{"compound": "monoclinic Pd2InF8", "space_group": "C2/m, #12", "method": "r2SCAN+rVV10", "net moment [μB/atom]": 0.00}
{"compound": "MnIrAsO6", "space_group": "P-31c", "method": "r2SCAN+U", "bulk modulus [GPa]": 130}
{"compound": "orthorhombic Ca11AlP9", "space_group": "Iba2, #45", "method": "r2SCAN meta-GGA", "hole mass (along a) [m_e]": 0.36, "hole mass (along c) [m_e]": 0.57, "hole mass (along b) [m_e]": 1.2}
{"compound": "tetragonal Sr2CuZn4Si3", "space_group": "P-4m2, #115", "method": "r2SCAN meta-GGA", "reflectance (450 nm) [%]": 51, "reflectance (550 nm) [%]": 49, "reflectance (633 nm) [%]": 45, "reflectance (650 nm) [%]": 44}
{"compound": "orthorhombic Sr3B2N4", "space_group": "Immm, #71", "method": "HSE06 hybrid DFT", "calculated band gap [eV]": 2.50}
{"compound": "Mn2Ni3Pt3", "space_group": "Pmmm", "method": "r2SCAN meta-GGA", "log moment slope with log volume": 0.62, "hydrostatic bulk modulus [GPa]": 197}
{"compound": "monoclinic La3Pd4Zn2", "space_group": "C2/m, #12", "method": "r2SCAN meta-GGA", "width of hyperbolic range [eV]": 0.00, "mean interband ε2 from 800 to 2500 nm": 38}
{"compound": "tetragonal BaRu2Ga2B", "space_group": "P4/mmm, #123", "method": "r2SCAN meta-GGA", "interband ε2 (0.5 eV)": 15, "interband ε2 (0.75 eV)": 15, "interband ε2 (1 eV)": 17, "interband ε2 (1.25 eV)": 13, "interband ε2 (1.5 eV)": 10, "interband ε2 (2 eV)": 13}
{"compound": "monoclinic Y3NiSn3", "space_group": "C2/m, #12", "method": "r2SCAN meta-GGA", "nearest neighbours (Ni–Sn) [Å]": 2.55, "nearest neighbours (Sn–Sn) [Å]": 2.98, "nearest neighbours (Y–Sn) [Å]": 3.02}
{"compound": "cubic Na6PdCl8", "space_group": "Fm-3m, #225", "method": "r2SCAN meta-GGA", "energy above hull [meV/atom]": 15, "cohesive energy [eV/atom]": 3.19, "density [g/cm³]": 2.53}
{"compound": "orthorhombic Zr3Ir", "space_group": "Cmcm, #63", "method": "r2SCAN meta-GGA", "mean Bader basin volume (Zr) [Å³]": 19.0, "mean Bader basin volume (Ir) [Å³]": 27.6}
{"compound": "CsCaCuH4", "space_group": "P21/m", "method": "r2SCAN meta-GGA", "calculated band gap [eV]": 2.55}
{"compound": "tetragonal TiRh6Al", "space_group": "P4/mmm, #123", "method": "r2SCAN meta-GGA", "remark": "metallic, and in good metals electrons carry most of the heat", "bulk over shear modulus": 2.14, "longitudinal sound speed [km/s]": 6.21, "transverse sound speed [km/s]": 3.33, "mean sound speed [km/s]": 3.72, "Debye temperature [K]": 461, "minimum lattice thermal conductivity [W/(m K)]": 1.2}
{"compound": "Rb3Na2TlBi2", "space_group": "P3m1", "method": "r2SCAN shifted to the HSE06 gap+SOC", "calculated onset above band gap [eV]": 0.16, "onset of direct absorption at 10 per μm [eV]": 0.81, "direct absorption at 589 nm [per μm]": 37, "efficiency of an ideal solar cell 0.5 μm thick by direct absorption [%]": 9.7}
{"compound": "monoclinic Cu3Ni4NbO12", "space_group": "Cm, #8", "method": "HSE06 hybrid DFT", "calculated gap of one spin [eV]": 2.52}
{"compound": "hexagonal CaLa2Ag6", "space_group": "P6/mmm, #191", "method": "r2SCAN meta-GGA", "volume [Å³/atom]": 24.4}
{"compound": "tetragonal Mg2Ir5ZnP2", "space_group": "P4/mbm, #127", "method": "r2SCAN meta-GGA", "colour CIELAB (L*)": 79, "colour CIELAB (a*)": -1, "colour CIELAB (b*)": 5, "colour CIELAB (C*)": 5}
{"compound": "Ca5Au5Zn2", "space_group": "C2/m", "method": "r2SCAN meta-GGA", "colour CIELAB (L*)": 81, "colour CIELAB (a*)": 2, "colour CIELAB (b*)": 4, "colour CIELAB (C*)": 5}
{"compound": "tetragonal NaPuWO4(SeO4)", "space_group": "I-4, #82", "method": "r2SCAN+U", "site moments (Pu) [μB]": 4.47}
{"compound": "monoclinic K3Pm2DyTe6", "space_group": "C2/m, #12", "method": "r2SCAN+rVV10", "electron mass (along b) [m_e]": 0.41, "electron mass (along a) [m_e]": 0.41, "electron mass (normal to the ab plane) [m_e]": 0.72}
{"compound": "tetragonal Cu4ScS4", "space_group": "I-42m, #121", "method": "r2SCAN meta-GGA", "reflectance (450 nm) [%]": 29, "reflectance (550 nm) [%]": 21, "reflectance (633 nm) [%]": 19, "reflectance (650 nm) [%]": 19}
{"compound": "La2NiPd3Ga2", "space_group": "P3m1", "method": "r2SCAN meta-GGA", "energy of formation [eV/atom]": -0.76}
{"compound": "monoclinic RbMnHP3O10", "space_group": "C2/c, #15", "method": "r2SCAN+U", "field gradient Vzz (Rb) [×10²¹ V/m²]": 6.05, "field gradient's asymmetry (Rb)": 0.18, "quadrupole coupling size (Rb) [MHz]": 19.5, "highest NQR line (Rb) [MHz]": 9.82, "field gradient Vzz (Mn) [×10²¹ V/m²]": -6.37, "field gradient's asymmetry (Mn)": 0.49}
{"compound": "trigonal K3PdPu2O9", "space_group": "P-3m1, #164", "method": "r2SCAN meta-GGA", "magnetisation [T]": 0.28, "spin polarisation at Fermi level [%]": 100}